Calculated properties

compound; symmetry; case; functional; remark; formation energy from the elements [eV/atom]; expt.
ordered Ge0.5SiSn0.5C; #44; -; LAK; -; 0.4; -
ordered Cd0.5Zn0.5S; #160; -; PET-OMat-S (machine-learned potential); -; -0.7; -
ordered PtGe0.5Si0.5; #4; -; PBE; -; -0.4; -
eta2-AlCu; -; initially P-1; r²SCAN; -; -0.2; formation enthalpy -39.9 kJ/mol (η2)
Ca2FeI6; Fm-3m; -; LDA; -; -1.1; -
Al3B5Sb8; #44; -; PBE; doubtful: it includes the strain energy of another functional's geometry; 0.6; -
ordered ZnIn1.5Al0.5O4; #166; -; SevenNet-0 (machine-learned potential); -; -1.8; -
PtRhCo2; #166; -; PBE; doubtful: it includes the strain energy of another functional's geometry; 0.0; -